{"compound": "Zn2AuInO4", "space_group": "R3m", "system": "species: O2, start: crystal", "method": "r²SCAN", "remark": "the crystal is unstable", "energy cost of O2 loss [eV per molecule]": 0.20}
{"compound": "Co2GeAs", "space_group": "P-6m2", "method": "r²SCAN", "density of states at the Fermi energy [per eV per atom]": 0.559}
{"compound": "YTiGe", "space_group": "Pnma", "system": "double counting: fixed, bands: pbesol, kelvin: 600", "method": "PBEsol+DMFT at 600 K with a fixed double counting", "proportion of states on the magnetic ions at the poorer edge of the DMFT band gap, defined as 0 if the gap is absent or set by a broad band [%]": 0.00}
{"compound": "CoNiB", "space_group": "Ima2", "method": "r²SCAN", "atomic volume [Å3/atom]": 8.6}
{"compound": "AuCrS2", "space_group": "P63/mmc", "method": "r²SCAN", "B_0 [GPa]": 87}
{"compound": "Ca4AuSb3", "space_group": "C2/c", "method": "r2SCAN+rVV10", "net magnetic moment μ [μ_B/atom]": 0.00}
{"compound": "ZrFe2Cu", "space_group": "I4/mmm", "method": "r²SCAN", "ΔE_f [eV per atom]": 0.03}
{"compound": "Th5FePd14", "space_group": "C2/m", "system": "double counting: fixed, bands: pbesol, kelvin: 600", "method": "PBEsol+DMFT at 600 K with a fixed double counting", "proportion of states on the magnetic ions at the poorer edge of the DMFT band gap, defined as 0 if the gap is absent or set by a broad band [%]": 0.00}